First-principles data

Cd2Hg2SSe3 (P3m1), (11-20) surface, 6.4 Å film; r2SCAN; mean nearest-neighbor separation 2.554 angstrom; vertical distance between the film's topmost and bottommost nuclei 4.720 angstrom; smallest interatomic separation 2.436 angstrom
orthorhombic Ag₂Al₆As₃PTe₄ (Fmm2); r2SCAN; hole conductivity effective mass (directional harmonic mean) 0.681 mₑ; enthalpy of mixing ΔH_mix from the P4̄m2 end members AgAl₃As₂Te₂ and AgAl₃P₂Te₂ 0.794 meV atom⁻¹
monoclinic KNa₂PO₃S (Cm); HSE12; calculated largest Eg near the Fermi energy 5.819 eV; calculated ε(lowest unoccupied) − ε(highest occupied) 5.819 eV
orthorhombic KLi₂Sb(010) surface (Pmmn), 14.0 Å film; r2SCAN; electron affinity (EA) 1.7 eV
tetragonal Hf₂Zr₂PtAu₃ (I4mm); PET-OMat-S (machine-learned potential); polycrystalline shear modulus in the Voigt-Reuss-Hill approximation 61.56 GPa; modulus of elasticity (Hill average) 160.1 GPa; highest Γ-point phonon frequency of the simulation cell 189.1 cm⁻¹; enthalpy of mixing ΔH_mix from the P4mm end members HfZrAu₂ and HfZrPt₂ 11.61 meV atom⁻¹; ν (Hill average) 0.300; longitudinal sound speed in the polycrystalline material 3.915 km s⁻¹
tetragonal CaNi₄Sb₂ (I4/mcm); PBEsol; density of electronic states g(E) within roughly 0.4 eV on either side of the Fermi level 0.609 states/eV per atom; polycrystalline shear modulus in the Voigt-Reuss-Hill approximation 34.89 GPa; modulus of elasticity (Hill average) 95.95 GPa; stiffness matrix element C11 172.6 GPa; stiffness matrix element C12 89.35 GPa; stiffness matrix element C13 100.4 GPa
orthorhombic CsSr₂BiO₅ (Immm); HSE06; average volume per atom 18 Å^3/atom
orthorhombic Sn₄Cd₄S₄TeSe₃ (Fmm2); MACE-MPA-0 (machine-learned potential); highest Γ-point phonon frequency of the simulation cell 215.3 cm⁻¹; enthalpy of mixing ΔH_mix from the Pmmn end members SnCdSSe and SnCdSTe 3.467 meV atom⁻¹